## Rb₃TlZn₂F₈ (rubidium thallium zinc fluoride) (space group P3̄m1)
r2SCAN results
mean atoms-in-molecules (AIM) charge on Rb: 0.91 e
mean atoms-in-molecules (AIM) charge on Tl: 0.87 e
mean atoms-in-molecules (AIM) charge on Zn: 1.43 e
mean atoms-in-molecules (AIM) charge on F: -0.81 e

## NaCeIn4S8 (space group R3m)
HSE06 results
calculated direct gap E_g^dir: 0.74 eV